We ran DD-PBE0 on HSE06 geometries on Cd on Ga's site next to Fe on Ga's site in wurtzite GaN in P63mc (charge -1, spin 5/2, about Cs symmetry, nucleus: Ga with 4 N at 1.90 to 1.95 Å, 3.24 Å from the atom with the most spin, mean of 2 alike) (remark: the isotropic part lacks core polarization) and found that its isotropic hyperfine parameter a(⁶⁹Ga) is 6.47 MHz and its ⁶⁹Ga anisotropic hyperfine parameter b (A∥ = a + 2b) is 0.89 MHz.